DFT results

[optB88-vdW//rev-vdW-DF2] fragmentation of adsorbed SiFCH₃ into CH₃ and SiF adspecies on Si-terminated CoSi₂(111) (remark: the same calculation in rev-vdW-DF2 missed its lab check): forward barrier Ea,fwd, referenced to the adsorbed reactant = 1.41 eV